- AlW3 (Pm-3n, cubic): DFT (r2SCAN) calculated band gap 0.00 eV
- Mo5P6 (Pm, monoclinic): DFT (r2SCAN) mean surface energy of the equilibrium shape 0.69 J/m², share of the equilibrium shape on its main form of face 78 %, flatness of the equilibrium shape 6.42, elongation of the equilibrium shape 1, sphericity of the equilibrium shape 0.54, formation energy of a 5 nm particle -0.478 eV per atom
- Hf8Ge7Te8 (P-4m2), no spin: DFT (r2SCAN) density 9.62 g/cm³, cohesive energy 4.87 eV/atom, states at Fermi level 0.184 per eV per atom
- Mo12Mg4CuLi3Na12O48 (R-3, rhombohedral): DFT (r2SCAN) formation energy -2.29 eV/atom